| formula | space group | case | theory | conduction band minimum below the vacuum level [eV] | measured |
|---|---|---|---|---|---|
| SnGeTe2(010) surface | No. 8 | 4.3 Å thick film | DFT-r2SCAN | 3.90 | - |
| CsAu2P(010) surface | No. 63 | 7.2 Å thick film | DFT-PBEsol | 2.28 | - |
| SnO2(001) surface | No. 227 | 4.5 Å thick film | DFT-r2SCAN | 4.82 | SnO2 (phase not stated): electron affinity 4.3 eV (conduction band minimum relative to vacuum) |
| NaCaClBr2(100) surface | No. 63 | 6.2 Å thick film | DFT-PBEsol | 1.92 | - |
| Li2O(001) surface | No. 136 | 18.4 Å thick film | DFT (LDA) | 2.03 | - |
| Li2SrAsH(100) surface | No. 63 | 4.2 Å thick film | DFT-PBEsol | 2.01 | - |
| Ca2AsH(100) surface | No. 129 | 8.7 Å thick film | PBEsol+D4+SOC | 1.72 | - |
| RbAuCdS2(001) surface | No. 54 | 10.4 Å thick film | DFT-r2SCAN | 2.88 | - |
| CaLaPTe(11-20) surface | No. 160 | 19.5 Å thick film | DFT-r2SCAN | 3.07 | - |
| ScAsSe | Pnma | (001) surface, 18.1 Å film | DFT-r2SCAN | 4.68 | - |
| Bi2O2ClBr | - | neutral Br-on-Cl antisite in a sheet, under -2% of biaxial strain in its plane, 24-atom cell | WC | 4.48 | - |
| Ca2HfO4(100) surface | No. 55 | 14.2 Å thick film | DFT-HSE06 | 2.99 | - |
| Rb2LiAlH6(110) surface | No. 225 | 5.6 Å thick film | DFT-r2SCAN | 1.46 | - |
| SrMg2I6 | - | Br substituting for I (next to 2 Mg and 1 Sr) in a sheet, 1 in 18 | HSE12s | 2.69 | - |
| LaCN2F(100) surface | No. 63 | 3.8 Å thick film | r2SCAN+SOC | 2.74 | - |
| In2Ga2P3As(010) surface | No. 8 | 10.1 Å thick film | DFT-HSE06 | 3.61 | - |